Calculated properties

crystal & space group & theory & remark & result \\
\hline
ScAg2Zn & P4mm & N12 & doubtful: it includes the strain energy of another functional's geometry & formation energy -0.14 eV/atom \\
Mn5ZnGa2 & I4/mmm & HSE12 & - & density of states within about 0.2 eV of the Fermi level 0.398 states/eV per atom; spin polarisation near the Fermi level -38.60 %; largest spin moment on one atom 3.867 μB \\